| Formula | System | Functional | Remark | Median energy of its other sites above the most stable [eV] |
|---|---|---|---|---|
| an extra H atom in amorphous TaC | mean over cells | r2SCAN on a learned potential's geometries | a learned potential made the glass; too high, as those sites weren't relaxed in DFT | 2.06 |
| added chlorine atom in amorphous W64B20N16 | mean of the model structures | r2SCAN on a learned potential's geometries | a learned potential made the glass; too high, as those sites weren't relaxed in DFT | 4.24 |
| added nitrogen atom in amorphous W64B20N16 | mean of the model structures | r2SCAN on a learned potential's geometries | a learned potential made the glass; too high, as those sites weren't relaxed in DFT | 2.34 |